First-principles data

| formula | space group | case | lab value | functional | remark | result |
|---|---|---|---|---|---|---|
| In3Ga3SbAs5 | Cm | - | - | PET-MAD-S 1.6 (machine-learned potential) | - | bulk modulus K 55 GPa |
| ordered NbAs0.5P0.5 | Imm2 | - | - | WC | doubtful | electronic density of states near the Fermi level (within about 0.2 eV) 0.186 states/eV per atom |
| rutile vanadium(IV) oxide | P4_2/mnm | (100) facet, film thickness 11.5 Å | - | PBE+U | - | net spin moment 0.33 Bohr magnetons per atom |
| rutile rhodium(IV) oxide | - | (110) facet, film thickness 6.3 Å | - | r2SCAN | - | work function 6.64 eV |
| Co1 Ni2 Si6 | Immm | - | - | r²SCAN+rVV10 | - | formation enthalpy -0.43 eV atom⁻¹ |
| ordered In0.5Al0.5N | Pmn2_1 | - | - | LDA | - | density ρ 5.656 g/cm³; average nearest-neighbor distance 1.935 Å; lattice parameter a 3.271 Å; cell parameter along the b axis 5.801 Å; cell parameter along the c axis 5.255 Å; average distance between Al and its 4 nearest neighbours 1.915 Å |
| vanadium(IV) sulfide (VS2) | P-3m1 | nanosheet, 5 layers thick | - | PBE+D3(BJ) | - | work function 5.49 eV |
| ScAl2P3 | P-6m2 | - | - | PBE | - | lattice parameter a 3.627 Å; cell parameter along the c axis 9.037 Å |
| copper monoxide (CuO) | P4_2/mmc | (101) facet, film thickness 10.3 Å | CuO (C2/c): work function 5.34 eV (photoemission) | PBE | - | work function 5.46 eV |
| 2H-WTe2 | P63/mmc | sheet, 3 layers | - | PBE | - | conduction band minimum below the vacuum level 3.68 eV |
| Bi1 Na6 Sb1 | P-6m2 | (11-20) facet, film thickness 5.4 Å | - | PBE+D3 | doubtful: it includes the strain energy of another functional's geometry | E_surf 0.43 J m-2 |
| ordered W0.5Mo0.5S1.5Se0.5 | Cm | nanosheet, layer count 1 | - | vdW-DF-cx | doubtful | conduction band minimum below the vacuum level 4.41 eV |